## Cr5Tl7O12 in C2/m
PBE+U results
formation energy: -1.59 eV/atom

## HfCrC2 in R-3m
LDA results
remark: doubtful
formation energy: -0.36 eV/atom

## Ni2Cu5 in R-3m
SevenNet-0 (machine-learned potential) results
formation energy: 0.01 eV/atom

## Ca3SrS in Pm-3m
PBE results
formation energy: -0.70 eV/atom

## PbGa2H2 in P-3m1
SCAN results
formation energy: 0.26 eV/atom

## Si5C3Ge2 in P3m1
PET-MAD-S 1.6 (machine-learned potential) results
formation energy: 0.17 eV/atom

## Ba3CaP2O in P4/mmm
PBEsol results
formation energy: -1.35 eV/atom

## LiZn2O3 in C2/c
PBE results
remark: doubtful: it includes the strain energy of another functional's geometry
formation energy: -1.30 eV/atom